compound & system & functional & remark & result \\
\hline
O vacancy near the interface of amorphous SiO$_2$ on monolayer MoS$_2$ & d = 1.8 Å from interface 1 into a-SiO$_2$, local coordination 2 × Si & r2SCAN+rVV10 & one site in one model; a metastable level in HSE06; includes a wider rearrangement of the stack; not converged with the cell's size; the same calculation in HSE06 missed its lab check & trap level E$_t$(+2/+1) measured from E$_V$ of the MoS$_2$ monolayer 0.99 eV \\
gas-phase dissociative electron attachment e⁻ + nacnac → CH3NC(CH3)CHC(CH3)NCH2 + H⁻ & parent molecule: the neutral radical of the N,N'-dimethyl-2,4-pentanediiminato ligand & ωB97M-V//ωB97X-D3(BJ) & not checked against measurements & thermochemical threshold at 0 K 1.30 eV \\